Computed values

formula; symmetry; case; method; remark; result
orthorhombic TaMnNi5Rh; Pmmm; -0.8% uniaxial strain along [010]; r²SCAN; -; "maximum first-shell Mn–neighbour separation r_max 2.585 Å; mean ε_trans 0.232 %"
Fe2Mn; C2/m; +1.5% uniaxial strain along [010]; PBEsol; -; "maximum first-shell Mn–neighbour separation r_max 2.474 Å; mean ε_trans -0.517 %"
monoclinic Mn4P3; C2/m; at 9 GPa; r²SCAN; -; "maximum first-shell Mn–neighbour separation r_max 2.531 Å; ΔV/V0 -10.21 %"
orthorhombic VMnIrRh; Pmmm; -; PBEsol; doubtful; maximum first-shell Mn–neighbour separation r_max 2.671 Å